{"formula": "Ti2Se3", "sg": "P21/m", "xc": "r²SCAN", "⟨q_Bader⟩(Ti) [e]": 1.57, "⟨q_Bader⟩(Se) [e]": -1.05}